DFT results

We ran r2SCAN on a (01-12) slab of barium zincate in P3_121 (terminated by O over O and Zn) and found that its outer atoms move out from slab middle (O) is -0.29 Å.
When a (010) slab of liberite (lithium beryllium silicate) (terminated by O over LiBe, O and O) is calculated with r2SCAN, the outer atoms move out from slab middle (O) is -0.07 Å.